Calculated properties

Ti3NbC2 (titanium niobium carbide) (R-3m, rhombohedral)
functional: DFT (PBEsol)
remark: without LO-TO splitting
highest optical phonon frequency at Γ: 696 cm^-1